DFT results

wurtzite AlN in P63mc, Ru on Al's site, charge -2, spin 3/2, about C3v symmetry, nucleus: Al with 4 N at 1.88 to 1.89 Å, 5.23 Å from the atom with the most spin | HSE06 (remark: the isotropic part lacks core polarization) | ²⁷Al principal hyperfine constant A_ii (smallest in magnitude) 1.90 MHz | intermediate-magnitude principal component of A(²⁷Al) 1.90 MHz | largest-magnitude principal component of A(²⁷Al) 2.67 MHz
corundum (alumina), substitutional Tc impurity at the Al site, charge -1, spin 1/2, about C3 symmetry, nucleus: Al with 6 O at 1.81 to 1.99 Å, 3.52 Å from the atom with the most spin, mean of 3 alike | HSE06 (remark: the isotropic part lacks core polarization) | ²⁷Al principal hyperfine constant A_ii (smallest in magnitude) -0.83 MHz | intermediate-magnitude principal component of A(²⁷Al) -1.91 MHz | largest-magnitude principal component of A(²⁷Al) -2.10 MHz